With DD-PBE0 on HSE06 geometries, we obtain for a substitutional Al impurity at the Zr site in HZO in Pc, no. 7 (polar orthorhombic phase, Hf and Zr in alternate (001) planes, charge 0, spin 1/2, about C1 symmetry, nucleus: Zr with 7 O at 2.00 to 2.47 Å, 2.47 Å from the atom with the most spin) (remark: a lower, rearranged state exists; the isotropic part lacks core polarization) an axial ⁹¹Zr hyperfine coupling b (A∥ = a + 2b) of -0.22 MHz. With DD-PBE0 on HSE06 geometries, we obtain for an O interstitial neighboring an O interstitial in monoclinic zirconium dioxide (charge +1, spin 1/2, about C1 symmetry, nucleus: Zr with 8 O at 2.10 to 2.28 Å, 2.22 Å from the atom with the most spin) (remark: the isotropic part lacks core polarization) an axial ⁹¹Zr hyperfine coupling b (A∥ = a + 2b) of -0.30 MHz.